Computed values

Task: estimate the LDA result for the neutral sodium vacancy in FeNaAs in No. 129 (supercell of 24 atoms).
Answer: density of states within about 0.4 eV of the Fermi level 0.617 states/eV per atom

Q: What does GLLB-SC give for ordered Cd0.5Zn0.5Br2 in No. 12?
A: The theoretical band gap is 4.75 eV.

Q: What does PBEsol give for the (010) surface of TiMo in Cmmm (9.2 Å film)?
A: The surface energy is 2.38 J/m².

Q: What does PBEsol give for InCuO2(11-20) in No. 156 (8.6-Å-thick slab)?
A: The density of states within about 0.2 eV of the Fermi level is 0.576 states/eV per atom.

Task: estimate the SevenNet-0 (machine-learned potential) result for pyrite-type RuTe2(001) (6.4-Å-thick slab).
Answer: surface energy 0.56 J/m²

Q: What does PBE give for a 2D form of ordered InSe0.5S0.5 in No. 160 (1L) (remark: doubtful)?
A: The ionization energy is 6.30 eV.

Q: What does r²SCAN+D3(BJ) give for a 2D form of In2SbI in No. 186 (2 ML) (remark: doubtful)?
A: The electron affinity is 3.76 eV.

Task: estimate the PBEsol result for C49 ZrSi2.
Answer: density of states within about 0.2 eV of the Fermi level 0.223 states/eV per atom

Task: estimate the r2SCAN result for cubic CsSnBr3 in Pm-3m.
Answer: volume 39.6 Å³ per atom

Q: What does PBE give for ordered Ga0.2Al0.8P0.2As0.8 in No. 160?
A: The lattice constant a is 4.023 Å, the lattice constant c is 49.26 Å, the density is 3.667 g/cm³, the mean distance to the nearest neighbour is 2.451 Å and the shortest distance between two atoms is 2.390 Å.

Task: estimate the HSE06@PBE result for the (100) surface of HfSnO4 in Cmmm (13.4 Å film).
Answer: electron affinity 5.44 eV

Task: estimate the PBE+D3(BJ) result for a 2D form of beta-GaTe (1L).
Answer: cleavage energy 0.31 J/m²